Computed values

Y3ScIn12 (space group P4/mmm)
functional: r2SCAN meta-GGA
mean Bader charge (Y): 1.46 e
mean Bader charge (Sc): 1.38 e
mean Bader charge (In): -0.48 e

half-Heusler CuMgSb (space group F-43m, cubic)
functional: r2SCAN meta-GGA
permittivity at 633 nm (ε1): 22
permittivity at 633 nm (ε2): 8.6

HfVNi2Cu2Al2 (space group P-4m2)
functional: r2SCAN meta-GGA
states at the Fermi level per eV per atom of its element (Hf 5d): 0.36
states at the Fermi level per eV per atom of its element (V 3d): 0.73
states at the Fermi level per eV per atom of its element (Ni 3d): 0.35
states at the Fermi level per eV per atom of its element (Cu 3d): 0.038
states at the Fermi level per eV per atom of its element (Al 3p): 0.14

SrGa2Te4 (space group Cccm)
functional: r²SCAN+rVV10
electrons per atom (filled shells, Ga 4s): 1.2
band centre from the valence band top (filled shells, Ga 4s): -6.56 eV
electrons per atom (filled shells, Ga 4p): 1.9
electrons per atom (filled shells, Te 5s): 1.7
band centre from the valence band top (filled shells, Te 5s): -10.46 eV
electrons per atom (filled shells, Te 5p): 4.5

cubic Cd7MgTe8 (space group F-43m, cubic)
functional: HSE06 hybrid DFT
theoretical band gap with spin-orbit coupling: 1.46 eV

Mg2IrAu (space group Fm-3m)
functional: r2SCAN meta-GGA
states at Fermi level with spin-orbit coupling: 0.35 per eV per atom

triclinic C12H22CoN4O6 (space group P-1, triclinic)
functional: r²SCAN+rVV10
elastic constant (C11): 42.5 GPa
elastic constant (C12): 10.0 GPa
elastic constant (C13): 12.1 GPa
elastic constant (C22): 35.0 GPa
elastic constant (C23): 7.3 GPa
elastic constant (C33): 27.8 GPa

K5SbO5 (space group C2)
functional: r2SCAN meta-GGA
electrons per atom (filled shells, K 3p): 5.9
band centre from the valence band top (filled shells, K 3p): -12.96 eV
electrons per atom (filled shells, Sb 5s): 0.8
band centre from the valence band top (filled shells, Sb 5s): -6.89 eV
electrons per atom (filled shells, Sb 5p): 1.2
band centre from the valence band top (filled shells, Sb 5p): -3.44 eV

monoclinic Y4Sb2PS (space group P2/m, monoclinic)
functional: r²SCAN+rVV10
elastic constant (C44): 68.8 GPa
elastic constant (C55): 68.8 GPa
elastic constant (C66): 49.9 GPa
elastic constant (C15): -19.8 GPa
elastic constant (C25): 19.1 GPa
elastic constant (C35): -0.6 GPa

monoclinic VHfAgO5 (space group C2/c, monoclinic)
functional: r²SCAN shifted to the HSE06 gap
refractive index at long wavelengths: 2.08
electronic permittivity: 4.33
refractive index at 589 nm: 2.15
birefringence at long wavelengths: 0.077
birefringence at 589 nm: 0.094
Abbe number: 19

cubic ZnRhRuNb (space group F-43m, cubic)
functional: r2SCAN meta-GGA
bulk modulus: 235 GPa

CoNi4Pt3 (space group C2/m)
functional: r2SCAN meta-GGA
energy of formation: -0.06 eV/atom

tetragonal SnZn2Zr (space group P4/mmm, tetragonal)
functional: r2SCAN meta-GGA
elastic constant (C11): 192 GPa
elastic constant (C12): 74.9 GPa
elastic constant (C13): 55.2 GPa
elastic constant (C33): 173 GPa
elastic constant (C44): 63.4 GPa
elastic constant (C66): 65.3 GPa

V5MoAl2 (space group P-4m2)
functional: r2SCAN meta-GGA
unscreened plasma energy of free electrons: 2.88 eV
least unscreened plasma energy over polarisations: 2.66 eV
lowest plasmon: 19.26 eV
plasmonic quality −ε1/ε2 at 633 nm: 0.08
sunlight absorbed by an opaque piece: 37 %
daylight through a 10 nm film: 16 %

hexagonal FrN4 (space group P6/mmm, hexagonal)
functional: r²SCAN+rVV10
site moments (N): 0.07 μB

RbCl4F (space group C2/c)
functional: r²SCAN+rVV10
mean electron mass: 1.30 m_e

tetragonal IrNiLaAs2 (space group P4/nmm, tetragonal)
functional: r2SCAN meta-GGA
energy of formation: -0.91 eV/atom

monoclinic Dy5S7 (space group C2/m, monoclinic)
functional: r2SCAN meta-GGA
width of hyperbolic range: 0.61 eV
mean interband ε2 from 800 to 2500 nm: 3.3

Y2ScCrS6 (space group P21/c)
functional: r2SCAN meta-GGA
nearest neighbours (Cr–S): 2.41 Å
nearest neighbours (Sc–S): 2.54 Å
nearest neighbours (Y–S): 2.71 Å

ZnSb2O(PO4)2 (space group P212121)
functional: r2SCAN meta-GGA
energy of formation: -1.94 eV/atom

tetragonal PuIF (space group P4/nmm, tetragonal)
functional: HSE06 hybrid DFT
theoretical band gap: 0.63 eV

trigonal Fe2CrV6 (space group P-3m1, trigonal)
functional: r2SCAN meta-GGA
electrons per atom (filled shells, V 3d): 4.0
band centre from the Fermi level (filled shells, V 3d): -1.62 eV
electrons per atom (filled shells, Cr 3d): 5.2
band centre from the Fermi level (filled shells, Cr 3d): -1.67 eV
electrons per atom (filled shells, Fe 3d): 6.8
band centre from the Fermi level (filled shells, Fe 3d): -2.47 eV

tetragonal PdSb2O6 (space group P4_2/mnm, tetragonal), recoil-free γ-ray resonance absorption by antimony-121
functional: r2SCAN meta-GGA
isomer shift against InSb (Sb): 7.75 mm/s
quadrupole coupling (Sb): 1.62 mm/s
field gradient Vzz (Sb): -3.70 ×10²¹ V/m²
field gradient's asymmetry (Sb): 0.04

rhombohedral RhNi2Sr (space group R3m, rhombohedral)
functional: r2SCAN meta-GGA
electrons per atom (filled shells, Ni 3d): 8.8
band centre from the Fermi level (filled shells, Ni 3d): -1.95 eV
electrons per atom (filled shells, Rh 4d): 8.6
band centre from the Fermi level (filled shells, Rh 4d): -2.73 eV